Calculated properties

HSE06 on r2SCAN+rVV10 geometries gives Mg and Ti co-doped wurtzite AlN (8.33% and 8.33% of cation sites, respectively) (Al40Mg4Ti4N48 SQS (one configuration), (0001) film strained biaxially by 0%, homogeneous +P to -P or reverse switching through the layered hexagonal structure) a calculated band-gap energy (at the transition state) of 2.22 eV.

HSE06 on r2SCAN+rVV10 geometries predicts that In-substituted AlN in the layered hexagonal phase, kept flat, with In at 33.3% cation-site occupancy (zero external stress, random alloy modelled by one Al32In16N48 SQS) (remark: this method missed its lab check) has a calculated band-gap energy (counting any defect levels) of 2.69 eV.

HSE06 on r2SCAN+rVV10 geometries predicts that the RP-type layered perovskite Sr4Ti3O10 ((001) film at -1% biaxial strain, space group Cmce) (remark: not checked against measurements) has a calculated band-gap energy of 3.49 eV.

DFT-PBEsol predicts that antipolar orthorhombic (Pbca) HfO2 with Zr on 50% of the cation sites, with the dopants filling adjacent cation planes in turn, normal to the polar phase's c axis (relaxed lattice, Hf16Zr16O64 simulation cell) has a calculated band-gap energy (counting any defect levels) of 3.90 eV.

HSE06 on r2SCAN+rVV10 geometries predicts that monoclinic (P21/c) Hf0.5Zr0.5O2 with Al on 12.5% of the cation sites, Ce on 6.25% of the cation sites and compensating vacancies on 3.12% of the O sites (stress-free, one quasi-random Hf13Zr13Al4Ce2O62 cell) (remark: not checked against measurements) has a calculated band-gap energy (counting any defect levels) of 3.60 eV.

HSE06 on r2SCAN+rVV10 geometries gives cubic zinc-blende AlN with 8.33% of the cations substituted by Ga (zero external stress, random alloy modelled by one Al44Ga4N48 SQS) (remark: this method missed its lab check) a calculated band-gap energy (counting any defect levels) of 4.52 eV.

HSE06 on r2SCAN+rVV10 geometries gives the 180° polarization domain wall on the (110) plane of orthorhombic Hf0.5Zr0.5O2 (space group No. 29, Pca2_1) (with the tetragonal pattern kept and the polar layers shifted by half a cell, cations ordered in planes that alternate along c) (remark: not checked against measurements) a calculated band-gap energy (of a single domain, on the supercell's k-mesh) of 5.63 eV, a calculated band-gap energy (with the walls, on the supercell's k-mesh) of 5.62 eV, a valence band edge relative to the single-domain value of 0.03 eV and an Ec − Ec(single domain) of 0.03 eV.

DFT (r2SCAN) predicts that AlN:Mg,Zr (25 and 25 cat%, respectively), layered hexagonal structure with the layers fixed flat (zero external stress, random alloy modelled by one Al24Mg12Zr12N48 SQS) (remark: the same calculation in HSE06 missed its lab check) has a calculated band-gap energy (counting any defect levels) of 1.36 eV.

HSE06 on r2SCAN+rVV10 geometries gives Ti-substituted Pca2₁ HfO2, 6.25% of cation sites (ε = +1% (biaxial), (111) film, Hf30Ti2O64 SQS supercell, uniform P reversal along the tetragonal-mediated path) (remark: the tetragonal structure is distorted) a calculated band-gap energy (at the transition state) of 4.92 eV.

HSE06 on r2SCAN+rVV10 geometries gives rock salt AlN with Li on 4.17% of the cation sites and V on 4.17% of the cation sites (stress-free, one quasi-random Al44Li2V2N48 cell) (remark: this method missed its lab check) a calculated band-gap energy (counting any defect levels) of 1.52 eV.

DFT (r2SCAN) predicts that wurtzite ZnO alloyed with Ca at 8.33% of the cation sites ((0001) thin film under -1% biaxial strain, one quasirandom Zn44Ca4O48 supercell) (remark: the same calculation in HSE06 missed its lab check) has a calculated band-gap energy (counting any defect levels) of 1.49 eV.

r2SCAN+rVV10 predicts that non-polar orthorhombic (Pbcn) HfO2 with Ce on 6.25% of the cation sites, with the dopants filling adjacent cation planes in turn, normal to the polar phase's b axis (relaxed lattice, Hf30Ce2O64 simulation cell) (remark: not checked against measurements) has a calculated band-gap energy (counting any defect levels) of 2.55 eV.